With r2SCAN, we obtain for potassium thorium tin selenide (K2ThSnSe4) [P2/m, no. 10] a mean distance from Se to its 6 nearest neighbours of 3.165 Å.
With r2SCAN, we obtain for SnCaBa2Se3S [Pm, no. 6] a mean distance from Se to its 6 nearest neighbours of 3.156 Å and a mean distance from S to its 6 nearest neighbours of 3.108 Å.
With r2SCAN, we obtain for Sc3Se2S [Cmcm, no. 63] a mean distance from Se to its 6 nearest neighbours of 2.740 Å.
With HSE06, we obtain for ThLi2GeSe3S [Pm, no. 6] a mean distance from Se to its 6 nearest neighbours of 2.860 Å and a mean distance from S to its 6 nearest neighbours of 2.805 Å.
With r2SCAN, we obtain for PbSr4Te4Se [Cm, no. 8] a mean distance from Se to its 6 nearest neighbours of 3.222 Å and a mean distance from Te to its 6 nearest neighbours of 3.320 Å.
With r2SCAN, we obtain for Tl3Ag3Te5Se [Cm, no. 8] a mean distance from Se to its 6 nearest neighbours of 2.923 Å and a mean distance from Te to its 6 nearest neighbours of 3.048 Å.